Computed values

ωB97M-V//ωB97X-D3(BJ) gives gaseous Mo(CO)(PMe3)⁺ (sextet, cation of: carbonyl(trimethylphosphine)molybdenum) an electronic energy of the quartet relative to the sextet of 0.23 eV. r2SCAN-D4//ωB97X-D3(BJ) predicts that gaseous FeS2⁻ (sextet, anion of: iron disulfide) (remark: the quartet is spin-contaminated, so the true gap may differ much) has an electronic energy of the quartet relative to the sextet of 0.42 eV. r2SCAN-D4//ωB97X-D3(BJ) gives gaseous FeOBr2⁻ (sextet, anion of: dibromooxoiron) (remark: the quartet is spin-contaminated, so the true gap may differ much) an electronic energy of the quartet relative to the sextet of 0.51 eV. B2GP-PLYP-D3(BJ)//ωB97X-D3(BJ) gives gaseous FeOCl2⁻ (sextet, anion of: dichlorooxoiron) (remark: the quartet is spin-contaminated, so the true gap may differ much) an electronic energy of the quartet relative to the sextet of 0.41 eV.